First-principles data

[DFT (PBEsol)] Ta6VCrMn8 (I4/mmm): formation energy = -0.20 eV/atom
[HSE12s] HfTi2Zn2Al2 (C2/m): density of states within about 0.4 eV of the Fermi level = 0.563 states/eV per atom
[r2SCAN+rVV10] Ba2VO3H (Immm), at 12 GPa: magnetic moment = 0.00 μB/atom
[AM05] LiLaTe2 (R-3m): bulk modulus = 33 GPa
[r2SCAN meta-GGA] TiNiCu2 (F-43m): formation energy = -0.15 eV/atom
[MACE-MPA-0 (machine-learned potential)] Cu6Fe2GeS8 (P-4m2) (remark: not the ground state): formation energy = -0.33 eV/atom
[WC] Hf2TaRu (P4/mmm): density of states within about 0.2 eV of the Fermi level = 0.888 states/eV per atom, mean Fermi velocity = 4.253 10⁵ m/s
[sX-LDA] BiAs2InSe2Te4 (Pm), +1.5% biaxial strain in the (001) plane: calculated band gap = 0.32 eV